When an oxygen divacancy (Vac$_\text{O}$–Vac$_\text{O}$) in hexagonal La$_{2}$O$_{3}$ [No. 164] (charge +1, spin 1/2, on the O site with 6 La at a mean 2.73 Å and the O site with 4 La at a mean 2.39 Å, about Cs symmetry, nucleus: La with 5 O at 2.32 to 2.77 Å, 4.09 Å from the atom with the most spin, mean of 2 alike) is calculated with DD-PBE0 on HSE06 geometries (remark: hardly checked against measurements for such a metal; the orbital term is left out, and may be large; the isotropic part lacks core polarization), the ¹³⁹La Fermi contact hyperfine coupling is -25.5 MHz and the ¹³⁹La dipolar hyperfine term A$_{dip}$ (A∥ = A$_{iso}$ + 2A_dip) is 24.0 MHz.